Calculated properties

Calculations on ordered CoGa0.2Al0.8 (P4/mmm) with PET-OMat-S (machine-learned potential) yield a C44 of 132.6 GPa, a Poisson's ratio νH in the Hill approximation of 0.275, a polycrystalline longitudinal sound velocity of 6.658 km s⁻¹, a transverse sound velocity vt of the polycrystalline aggregate of 3.707 km s⁻¹ and a Debye temperature derived from elastic moduli of 541.9 K.

Calculations on SrPbHf2O6 (P4/mmm) with SevenNet-0 (machine-learned potential) yield a C44 of 71.32 GPa, a Poisson's ratio νH in the Hill approximation of 0.278, a polycrystalline longitudinal sound velocity of 5.709 km s⁻¹, a transverse sound velocity vt of the polycrystalline aggregate of 3.168 km s⁻¹ and a Debye temperature derived from elastic moduli of 433.2 K.

With r²SCAN, we obtain for layered perovskite dirubidium manganese tetrafluoride a C44 of 12.13 GPa, a largest on-site spin moment of 4.612 Bohr magnetons and a polycrystalline longitudinal sound velocity of 4.196 km s⁻¹.

With CHGNet 0.3.0 (machine-learned potential), we obtain for La3Cu2O7 (I4/mmm) a C44 of 34.31 GPa, a Poisson's ratio νH in the Hill approximation of 0.364, a polycrystalline longitudinal sound velocity of 5.495 km s⁻¹, a transverse sound velocity vt of the polycrystalline aggregate of 2.541 km s⁻¹ and a Debye temperature derived from elastic moduli of 364.5 K.

Calculations on Sr2CoGe (R3m) with GGA-PBEsol (remark: doubtful: differences from other cells or methods may come from unequal k-meshes, smearings or other settings) yield a C44 of 3.60 GPa.

With PET-OMAD-S (machine-learned potential), we obtain for Rb2CdSnTe4 (I-42m) a C44 of 8.03 GPa, a Poisson's ratio νH in the Hill approximation of 0.238, a polycrystalline longitudinal sound velocity of 2.297 km s⁻¹, a transverse sound velocity vt of the polycrystalline aggregate of 1.346 km s⁻¹ and a Debye temperature derived from elastic moduli of 135.6 K.

Calculations on ordered Sc0.5In0.5BN2 (P4/mmm) with PET-MAD-S 1.6 (machine-learned potential) yield a C44 of 134.2 GPa, a Poisson's ratio νH in the Hill approximation of 0.248, a polycrystalline longitudinal sound velocity of 8.574 km s⁻¹, a transverse sound velocity vt of the polycrystalline aggregate of 4.960 km s⁻¹ and a Debye temperature derived from elastic moduli of 768.9 K.

With EAM (force field), we obtain for AgCu5 (P-62m) a C44 of 17.10 GPa, a Poisson's ratio νH in the Hill approximation of 0.421, a polycrystalline longitudinal sound velocity of 3.948 km s⁻¹, a transverse sound velocity vt of the polycrystalline aggregate of 1.454 km s⁻¹ and a Debye temperature derived from elastic moduli of 209.0 K.

Calculations on Fe7Pt3PdNi3 (P4mm) (on the lattice of Fe7Co3PdNi3) with PET-OMat-S (machine-learned potential) yield a C44 of 193.1 GPa, a Poisson's ratio νH in the Hill approximation of 0.334, a polycrystalline longitudinal sound velocity of 5.924 km s⁻¹, a transverse sound velocity vt of the polycrystalline aggregate of 2.958 km s⁻¹ and a Debye temperature derived from elastic moduli of 434.7 K.

With SevenNet-l3i5 (machine-learned potential), we obtain for La5As4Bi (R-3m) a C44 of 42.30 GPa, a Poisson's ratio νH in the Hill approximation of 0.298, a polycrystalline longitudinal sound velocity of 3.928 km s⁻¹, a transverse sound velocity vt of the polycrystalline aggregate of 2.106 km s⁻¹ and a Debye temperature derived from elastic moduli of 222.8 K.

With MACE-MPA-0 (machine-learned potential), we obtain for Ir5Pt (P4/mmm) a C44 of 189.4 GPa, a Poisson's ratio νH in the Hill approximation of 0.300, a polycrystalline longitudinal sound velocity of 5.350 km s⁻¹, a transverse sound velocity vt of the polycrystalline aggregate of 2.861 km s⁻¹ and a Debye temperature derived from elastic moduli of 389.9 K.

With SevenNet-l3i5 (machine-learned potential), we obtain for CaAgF4 (I4/mcm) a C44 of 26.43 GPa, a Poisson's ratio νH in the Hill approximation of 0.327, a polycrystalline longitudinal sound velocity of 4.893 km s⁻¹, a transverse sound velocity vt of the polycrystalline aggregate of 2.481 km s⁻¹ and a Debye temperature derived from elastic moduli of 340.3 K.

With MACE-MPA-0 (machine-learned potential), we obtain for RuPtCuAl6 (P4mm) a C44 of 48.17 GPa, a Poisson's ratio νH in the Hill approximation of 0.304, a polycrystalline longitudinal sound velocity of 5.856 km s⁻¹, a transverse sound velocity vt of the polycrystalline aggregate of 3.109 km s⁻¹ and a Debye temperature derived from elastic moduli of 402.2 K.

Calculations on Fe2PtAl3 (P4/mmm) with PET-OMat-S (machine-learned potential) yield a C44 of 113.2 GPa and a Poisson's ratio νH in the Hill approximation of 0.282.

With PET-OMat-S+D3(BJ) (machine-learned potential), we obtain for Rb2SeCl4Br2 (I4/mmm) a C44 of 10.33 GPa, a Poisson's ratio νH in the Hill approximation of 0.261, a polycrystalline longitudinal sound velocity of 2.694 km s⁻¹, a transverse sound velocity vt of the polycrystalline aggregate of 1.533 km s⁻¹ and a Debye temperature derived from elastic moduli of 163.7 K.

Calculations on Be3Hg3SeTe5 (P3m1) with GGA-PBEsol yield a C44 of 17.49 GPa, a Poisson's ratio νH in the Hill approximation of 0.317, a polycrystalline longitudinal sound velocity of 3.343 km s⁻¹, a transverse sound velocity vt of the polycrystalline aggregate of 1.732 km s⁻¹ and a Debye temperature derived from elastic moduli of 192.1 K.

Calculations on Nb2Co3 (I4/mmm) with PET-OMat-S (machine-learned potential) yield a C44 of 65.98 GPa and a Poisson's ratio νH in the Hill approximation of 0.363.

With PET-OMat-S (machine-learned potential), we obtain for Cs2K2ZnBi2 (R-3m) a C44 of 3.20 GPa, a Poisson's ratio νH in the Hill approximation of 0.273, a polycrystalline longitudinal sound velocity of 2.038 km s⁻¹, a transverse sound velocity vt of the polycrystalline aggregate of 1.139 km s⁻¹ and a Debye temperature derived from elastic moduli of 101.5 K.

Calculations on YNiPb (P63/mmc) with SevenNet-0 (machine-learned potential) yield a C44 of 27.17 GPa, a Poisson's ratio νH in the Hill approximation of 0.388, a polycrystalline longitudinal sound velocity of 3.365 km s⁻¹, a transverse sound velocity vt of the polycrystalline aggregate of 1.441 km s⁻¹ and a Debye temperature derived from elastic moduli of 172.6 K.

With r²SCAN, we obtain for Cr4AgZnTe8 (F-43m) a C44 of 20.02 GPa, a largest on-site spin moment of 3.261 Bohr magnetons, a Poisson's ratio νH in the Hill approximation of 0.347, a polycrystalline longitudinal sound velocity of 3.626 km s⁻¹, a transverse sound velocity vt of the polycrystalline aggregate of 1.754 km s⁻¹ and a Debye temperature derived from elastic moduli of 196.1 K.

With SevenNet-0 (machine-learned potential), we obtain for Cr2Cu3Ge (P63/mmc) (remark: not the ground state) a C44 of 44.16 GPa, a Poisson's ratio νH in the Hill approximation of 0.281, a polycrystalline longitudinal sound velocity of 4.774 km s⁻¹, a transverse sound velocity vt of the polycrystalline aggregate of 2.634 km s⁻¹ and a Debye temperature derived from elastic moduli of 370.8 K.

Calculations on HgGa4P4Te (R3m) with MACE-MPA-0 (machine-learned potential) yield a C44 of 20.75 GPa, a Poisson's ratio νH in the Hill approximation of 0.328, a polycrystalline longitudinal sound velocity of 4.459 km s⁻¹, a transverse sound velocity vt of the polycrystalline aggregate of 2.258 km s⁻¹ and a Debye temperature derived from elastic moduli of 264.2 K.

With MACE-MPA-0 (machine-learned potential), we obtain for Ta4VCo5 (P4/mmm) a C44 of 63.02 GPa, a Poisson's ratio νH in the Hill approximation of 0.390, a polycrystalline longitudinal sound velocity of 4.475 km s⁻¹, a transverse sound velocity vt of the polycrystalline aggregate of 1.898 km s⁻¹ and a Debye temperature derived from elastic moduli of 267.0 K.

With PET-OMat-S (machine-learned potential), we obtain for CrRh12Zn3 (P4/mmm) a C44 of 120.3 GPa, a Poisson's ratio νH in the Hill approximation of 0.309, a polycrystalline longitudinal sound velocity of 5.372 km s⁻¹, a transverse sound velocity vt of the polycrystalline aggregate of 2.825 km s⁻¹ and a Debye temperature derived from elastic moduli of 391.3 K.